DFT results

r2SCAN with HSE06 band edges gives Ni on Bi's site in AgBiSCl2 (Cmcm) a unpaired electrons (charge 0) of 1, a unpaired electrons (charge -1) of 2 and a unpaired electrons (charge -2) of 1.
r²SCAN gives a (110)-oriented HfNbO4 surface (I41md, tetragonal) (terminated by 2 O over HfNb, from the bulk band edges) an electron affinity of 4.10 eV.
r2SCAN+rVV10 with HSE06 band edges predicts that In-site Sn in InCd<sub>2</sub>AgS<sub>4</sub> (I-42m) (in the growth regime where the defect forms most readily) (remark: further charges may be stable) has a formation energy with Fermi level in mid gap of 0.26 eV.
r2SCAN+rVV10 with HSE06 band edges predicts that Al-site Be in AlInMgTe<sub>4</sub> (I-4) (in the growth regime where the defect forms most readily) has a formation energy with Fermi level in mid gap of 0.43 eV.
r2SCAN+rVV10 predicts that MoS<sub>2</sub> (molybdenum disulphide) (R3m) has a layer thickness between outermost nuclei of 3.11 Å, a layer strain when freed of 0.0 %, a layer spacing in the crystal of 6.19 Å and a shortest contact between layers of 3.59 Å.
HSE06 gives the (10-2) surface of monoclinic WO3 (P21/c) (ending in W over O, from the bulk band edges) an electron affinity of 6.52 eV. Measurements on WO3 (P21/c) find an electron affinity of 6.4 eV.
r²SCAN predicts that cubic calcium titanate(100) surface (Pm-3m) (outermost layer CaO, subsurface TiO<sub>2</sub>, from the bulk band edges) has an ionization potential of 4.64 eV.
r2SCAN with HSE06 band edges predicts that O-site N in Pt<sub>3</sub>MgO<sub>6</sub> (Cmmm) (Wyckoff site 8p, x = 0.21, y = 0.37, z = 0) has a transition level above valence band (0/-1) of 0.40 eV and a transition level below conduction band (0/-1) of 0.93 eV.